Computed values

Ru₂Rh₃Pt₂ (C2/m, no. 12) / PBEsol / formation energy per atom 0.0 eV/atom
FePt₄ (I4/m, no. 87) / r2SCAN / density of states N(E) averaged over approximately EF ± 0.2 eV 0.991 states/eV per atom / near-EF spin polarization -43.65 % / highest spin moment of any atom 3.471 Bohr magnetons
Zr₆PdIn (Pm3̄, no. 200), zinc-for-indium substitution, 1 in 4 / r2SCAN / a 5.533 Å / ⟨d⟩ from the doped site to its 12 NNs 3.067 Å / lattice volume change on a per-atom basis -0.968 %
InAl5P4Sb2 (P3m1), Sn substituting for Al (site 1 of 5), 1 in 15 / PBEsol / substitutional energy 1.4 eV